r²SCAN-D4/SMD//B3LYP-D4 predicts that Si-Si oxidation in SiH(SiH₃)(OH)-SiH₃ (Si cluster model) by aqueous H₂O₂ + HF (microsolvated by 3 additional waters, 1 M etchant with its components preassociated, oxidation in a single step) (remark: this method missed its lab check) has a maximum Gibbs energy rise from the reactants or any minimum to a later transition state at 25 °C of 59.9 kJ/mol and a base-10 logarithm of the per-bond Eyring rate in s⁻¹ at 25 °C and a pre-associated etchant concentration of 1 mol L⁻¹ of 2.3.
r²SCAN-D4/SMD//B3LYP-D4 gives the silicon nitride wet-etch step in which aqueous HF with acetic acid breaks the Si-N bond of the model cluster Si(NH₂)₂(OH)-NHSiH₃ (microsolvated by 3 additional H2O, c(preassociated etchant) = 1 mol/L, associative path) (remark: this method missed its lab check; probably overstates the barrier, as another protonated group would leave first; ωB97M-V's Si-N barriers are far below those from measured etch rates) a maximum Gibbs energy rise from the reactants or any minimum to a later transition state at 25 °C of 22.3 kJ/mol and a base-10 logarithm of the per-bond Eyring rate in s⁻¹ at 25 °C and a pre-associated etchant concentration of 1 mol L⁻¹ of 8.9.
ωB97M-V/C-PCM//B3LYP-D4 predicts that H₃PO₄-induced splitting of Ga(OH)F(H₂O)-OGa(OH)₂(H₂O) (Ga₂O₃ model cluster) at its Ga–O bond under aqueous conditions (plus 3 explicit H2O, etchant conc. 1 M, route beginning with attachment of the incoming group to the metal) (remark: this method missed its lab check; the metal has fewer neighbors than in many solids, so may react far more easily than its film; the metal may hold too few waters; ωB97M-V's barriers on metals are below measured ones; forms with a further bridge, which can be much lower, were left out) has a maximum Gibbs energy rise from the reactants or any minimum to a later transition state at 25 °C of 65.4 kJ/mol and a log10 of the Eyring rate constant per bond (s⁻¹) at 25 °C and 1 M etchant of 1.3.
PBE0-D3(BJ)/SMD//B3LYP-D4 predicts that the aqueous cleavage of the Si-Si bond of Si(OH)F-Si on an edge of a ten-atom cage cut from silicon and capped with H, as on a (100) face (a cluster model of silicon) by acid hydrolysis with H3O⁺ (3 extra explicit H2O, [etchant] = 1 M, direct, adduct-free alternative to the lowest pathway found) (remark: this method missed its lab check; probably too high, as the hydronium must stay beside the bond) has a maximum Gibbs energy rise from the reactants or any minimum to a later transition state at 25 °C of 126.9 kJ/mol.